{"formula": "rhombohedral PbCsF3", "xc": "PBEsol", "energy of formation [eV/atom]": -2.5}
{"formula": "TaSi3C2Ge2", "sg": "P-4m2", "xc": "PBEsol", "volume [Å³/atom]": 14}
{"formula": "CoNi4La2Si3", "sg": "P-4m2", "case": "applied [100]–[001] shear of +3.6%", "xc": "PBEsol", "density of states within about 0.2 eV of the Fermi level [states/eV per atom]": 0.906, "spin polarisation near the Fermi level [%]": -22.93, "largest spin moment on one atom [μB]": 1.565, "energy relative to the unstrained cell [meV/atom]": 4.319, "shear stress [GPa]": 2.452}
{"formula": "WTeO6", "sg": "P3", "xc": "MACE-MPA-0 (machine-learned potential)", "volume [Å³/atom]": 13}
{"formula": "AlZn2Au8", "sg": "C2/m", "xc": "r2SCAN", "volume [Å³/atom]": 17}
{"formula": "Be4Cd2Se3Te3", "sg": "P3m1", "xc": "r2SCAN", "volume [Å³/atom]": 24}
{"formula": "Pt4Co", "sg": "I4/mmm", "case": "biaxial ε_∥ = +0.8%, (001) plane", "xc": "EAM (force field)", "volume [Å³/atom]": 14}
{"formula": "ilmenite-type ZnGeO3", "case": "applied [0001]–[1-100] shear of +0.75%", "xc": "PBEsol", "energy relative to the unstrained cell [meV/atom]": 0.049, "shear stress [GPa]": 0.221}
{"formula": "Mn6Te5S", "sg": "R3", "xc": "r2SCAN", "volume [Å³/atom]": 23}
{"formula": "Sc4GeSe3", "sg": "Cmmm", "xc": "r2SCAN", "density [g/cm³]": 4.904, "mean distance to the nearest neighbour [Å]": 2.703}
{"formula": "TlAuI4", "sg": "C2/m", "case": "at 2 GPa", "xc": "WC", "calculated band gap [eV]": 0.2}
{"formula": "Cu2GeTe3", "sg": "Imm2", "case": "at 2 GPa", "xc": "PBEsol", "volume [Å³/atom]": 25}